crystal	case	functional	remark	harmonic frequency [1/cm]
hydroxylated (101) face of α-cristobalite SiO2 with 4.9 OH nm⁻² present as single silanols	band of the Si-O stretch of OH bonded to Si (mixed with the motion of the slab's own bonds; bend of OH bonded to Si; the lower in wavenumber of 2 such; one mode per cell) at the reacting site after the step O-HfI3* + H2S → O-HfI2(SH)* + HI (earlier: HfI4 binds at O-H and loses I as HI), cell area 1.6 nm²	rev-vdW-DF2	such values missed their lab check in r2SCAN+rVV10; the product may have lower forms	918